non-crystalline HfO$_2$ with 6.7 surface OH groups per square nanometer, reaction O-H* + HfCl4 → O-HfCl3* + HCl at a full inhibitor layer of pinacolborane (bound by HBpin + H* → BC6H12O2* + H2; 3.3 per nm²), less one molecule per cell,, 1.19 nm² cell, gas at 10 Pa | transition-state theory on HSE06-D3(BJ)//r2SCAN+rVV10 (remark: not checked against measurements; from a constrained structure, not a true saddle; one patch of a glass that a learned potential made; the rate leaves out the wait in a deeper state, so may be far too fast; the top may be a constrained point on the way into the layer; with estimated vibrations) | Arrhenius activation energy of the reaction from the adsorbed state (250 °C) 0.03 eV | log10 of the rate constant of the reaction from the adsorbed state in s⁻¹ (250 °C) 12.2 | log10 of the reverse rate constant in s⁻¹ (250 °C) 7.3 | log10 of the reaction probability per collision (250 °C) 0.0